[HSE06 on r²SCAN geometries] amorphous InGaZnO4 of low density (4.75 g/cm³), O atom (bonded to 2 In, 1 Ga and 1 Zn; 3.28 Å from the defect) at an O vacancy (charge +2; the missing O was bonded to 2 In and 1 Ga; nearest metals In at 1.9 Å, In at 2.5 Å, Ga at 2.7 Å, Ga at 3.4 Å and In at 3.8 Å) (remark: such values missed their lab check; a learned potential made the glass): ¹⁷O NMR quadrupolar coupling parameter C_Q = 1.72 MHz
[HSE06 on r²SCAN geometries] amorphous oxide with a metal composition of In:Ga:Zn = 2:2:1, O atom (bonded to 1 In, 1 Ga and 2 Zn; to 1 Ga and 2 Zn without the defect; 3.37 Å from the defect) at interstitial H (charge -1; as a hydroxyl; nearest metals Zn at 2.3 Å, Ga at 2.4 Å, Ga at 2.4 Å, In at 2.8 Å and In at 2.9 Å) (remark: such values missed their lab check; a learned potential made the glass; it may ionize in a larger cell; metals trap two of the electrons, and in HSE06 such forms are almost never as stable as charge +1): ¹⁷O NMR quadrupolar coupling parameter C_Q = 2.82 MHz
[LAK on r²SCAN geometries] amorphous In-Ga-Zn oxide (In:Ga:Zn = 4:2:3), O atom (bonded to 2 In and 2 Zn; 3.20 Å from the defect) at interstitial H (charge +1; as a hydroxyl; nearest metals Ga at 2.4 Å, Zn at 2.5 Å, In at 2.5 Å, Zn at 2.7 Å and In at 2.7 Å) (remark: such values missed their lab check; a learned potential made the glass): ¹⁷O NMR quadrupolar coupling parameter C_Q = 1.91 MHz
[HSE06 on r²SCAN geometries] amorphous oxide with a metal composition of In:Ga:Zn = 5:1:6, O atom (bonded to 4 Zn; 3.75 Å from the defect) at interstitial H (charge +1; as a hydroxyl; nearest metals Zn at 2.5 Å, In at 2.6 Å, In at 2.7 Å, In at 3.1 Å and Ga at 3.2 Å) (remark: such values missed their lab check; a learned potential made the glass): ¹⁷O NMR quadrupolar coupling parameter C_Q = -2.98 MHz
[HSE06 on r²SCAN geometries] a-InGaO (In:Ga = 2:1), O atom (bonded to 2 In and 2 Ga; 2.59 Å from the defect) at an O vacancy holding one H (charge +1; as H on metal; the missing O was bonded to 3 In and 1 Ga; nearest metals In at 2.1 Å, Ga at 2.1 Å, In at 2.4 Å, In at 2.6 Å and In at 3.3 Å) (remark: such values missed their lab check; a learned potential made the glass): ¹⁷O NMR quadrupolar coupling parameter C_Q = -3.22 MHz
[HSE06 on r²SCAN geometries] a-InGaO (In:Ga = 3:1), O atom (bonded to 2 In and 1 Ga at 1.93 to 2.18 Å), defect-free, quenched sample 4 (remark: such values missed their lab check; a learned potential made the glass): ¹⁷O NMR quadrupolar coupling parameter C_Q = 3.86 MHz
[HSE06 on r²SCAN geometries] amorphous oxide with a metal composition of In:Ga:Zn = 1:1:2, O atom (bonded to 1 In, 1 Ga and 1 Zn; 3.27 Å from the defect) at interstitial H (charge -1; as a hydroxyl; nearest metals Zn at 2.3 Å, In at 2.5 Å, In at 2.8 Å, Zn at 2.8 Å and Ga at 3.1 Å) (remark: such values missed their lab check; a learned potential made the glass; it may ionize in a larger cell; metals trap two of the electrons, and in HSE06 such forms are almost never as stable as charge +1; includes a lasting rearrangement of the glass): ¹⁷O NMR quadrupolar coupling parameter C_Q = -3.14 MHz
[HSE06 on r²SCAN geometries] amorphous oxide with a metal composition of In:Ga:Zn = 1:2:1, O atom (bonded to 1 In and 2 Ga; 2.79 Å from the defect) at interstitial H (charge -1; as a hydroxyl; nearest metals Ga at 2.3 Å, In at 2.5 Å, Ga at 2.6 Å, In at 2.8 Å and Ga at 2.9 Å) (remark: such values missed their lab check; a learned potential made the glass; it may ionize in a larger cell; metals trap two of the electrons, and in HSE06 such forms are almost never as stable as charge +1; includes a lasting rearrangement of the glass): ¹⁷O NMR quadrupolar coupling parameter C_Q = 5.94 MHz